{"compound": "In2AlGaO6", "space_group": "Cm", "method": "MACE-MPA-0 (machine-learned potential)", "remark": "doubtful: the cell and its end members may not have kept one structure", "E_mix (ref. GaAl3O6 and GaIn3O6, both Cm) [meV per atom]": 71.38}